Within r2SCAN+rVV10, a surface O atom (bonded to Si, and to Mg of the adsorbate; 2.0 Å below the adsorbate-free surface's top heavy atom) beside the adsorbed product of the step O-H* + O-Mg(C5H5)* → (O)2Mg* + CpH (earlier: MgCp2 binds at O-H and loses Cp as CpH) on amorphous SiO$_{2}$ bearing 4.1 OH groups per square nanometer (coverage = 0.69/nm2) (remark: one small patch, and a learned potential made the glass; the surface is metastable, as it has a lower form; the product may have lower forms) is found to have a bond length O-Si of 1.59 Å and a bond length O-Mg (to the adsorbate) of 1.85 Å.